At the DFT-r2SCAN level, Sc2TaMnC4 (No. 194) shows a density of 6.96 g/cm³, a cohesive energy of 6.84 eV/atom and a states at Fermi level of 0.195 per eV per atom.
At the DFT-HSE06 level, SrCaB12O8N8 (No. 5) shows a formation energy of -2.0 eV/atom.
According to DFT-r2SCAN, the (001) surface of YPS (Pnma) has an ionization energy of 5.7 eV.
According to DFT-r2SCAN, MgZr2B4C (R-3m) has a formation energy of -0.6 eV/atom.